NbV$_{2}$BC$_{2}$ (P3m1); MACE-MPA-0 (machine-learned potential); G$_{H}$: 168.2 GPa; VRH Young's modulus: 424.5 GPa; frequency of the highest optical mode at Γ in the computed cell: 619.4 cm⁻¹; mixing energy relative to V$_{2}$NbC$_{3}$ and V$_{2}$NbB$_{3}$ in the P$\bar{3}$m1 structure: -2.200 meV per atom